When the (0001) surface of Ni4Ga2Ge5 (space group R-3m) is calculated with RPBE, the adsorption energy of C by RPBE is 3.88 eV, the adsorption energy of CH3 by RPBE is 0.79 eV and the adsorption energy of C less that of CH3 by RPBE is 3.10 eV.